Simulation summary

## Zr3Ti2C4N in Imm2
r²SCAN results
volume: 11.8 Å³ per atom

## Ti$_3$B$_4$ in #12, silver atom occupying a titanium lattice site (7-fold site), 1 of 15 replaced
r²SCAN results
substitutional energy: 3.62 eV

## CaMg$_2$Cu$_4$(100) surface in #139, 13.1 Å thin film
r²SCAN results
work function φ: 3.97 eV

## TbTi2Ga4 in I4/mmm, (101) facet, 8.4 Å thick layer
PBEsol+DMFT results
highest long-lived on-site d-electron moment in the paramagnetic (PM) phase: 0.387 μ_B
largest instantaneous d-electron local moment: 1.670 μ_B
effective mass enhancement: 1.212

## CsIn3 in F222, Pb substituting for In (6-fold site), 1 in 18
TM results
remark: doubtful: it includes the strain energy of another functional's geometry
substitutional energy: 0.45 eV

## YScN$_2$ in #5, phosphorus atom occupying a nitrogen lattice site (site 1 of 3), 1 of 24 replaced
PET-MAD-S 1.6 (machine-learned potential) results
substitutional energy: 2.35 eV

## Ru$_2$Co$_3$ in #12
PBEsol+DMFT results
highest long-lived on-site d-electron moment in the paramagnetic (PM) phase: 0.613 μ_B
largest instantaneous d-electron local moment: 1.615 μ_B
effective mass enhancement: 1.797

## Mg$_2$Rh$_3$In(110) surface in #123, 4.4 Å thin film
GGA-PBEsol results
work function φ: 4.12 eV

## Ta4VGe3 in I4/mcm
PET-OMAD-S (machine-learned potential) results
Voigt–Reuss–Hill shear modulus: 100.3 GPa
Hill Young's modulus E$_H$: 257.0 GPa
single-crystal elastic constant C11: 352.1 GPa
single-crystal elastic constant C12: 150.5 GPa
single-crystal elastic constant C13: 107.8 GPa
single-crystal elastic constant C33: 333.2 GPa

## ScHfZr2N in P2/m
r²SCAN results
cell length a: 4.422 Å
b lattice parameter: 4.614 Å
c: 4.615 Å

## BaSrZr$_2$As$_4$O$_{16}$ in #12
r²SCAN results
volume: 15.5 Å³ per atom

## LaFeAl$_4$ in #51, lead atom occupying an aluminum lattice site (next to 6 Al, 2 Fe and 4 La), 1 of 16 replaced
AM05 results
remark: doubtful: it includes the strain energy of another functional's geometry
substitutional energy: 0.58 eV

## 1T-SiTe2 in P-3m1, Ti substituting for Si, 1 in 9
r2SCAN+rVV10 results
substitutional energy: -2.15 eV

## YLF in #88, scandium atom occupying an yttrium lattice site, 1 of 4 replaced
HSE results
cell length a: 5.129 Å
c: 10.58 Å
average nearest-neighbor distance at the 8-coordinate dopant site: 2.157 Å
volumetric strain based on volume per atom: -3.281 %

## Ga2BN3 in Amm2
r2SCAN+rVV10 results
remark: doubtful: the cell and its end members may not have kept one structure
BN–GaN mixing energy (P-6m2 endmembers as reference): 73.17 meV per atom

## VSb$_2$Se$_4$ in #12, neutral vacancy on the vanadium sublattice (site 2 of 2), 28-atom supercell
HISS results
remark: doubtful: the moment doesn't fit the electron count, so bands are partly filled on this k-mesh
theoretical largest energy gap near the Fermi level: 1.408 eV
theoretical gap between the highest occupied and lowest unoccupied levels: 0.000 eV
total magnetization of the cell: 7.499 μ_B
maximum atom-resolved spin moment: 2.682 μ_B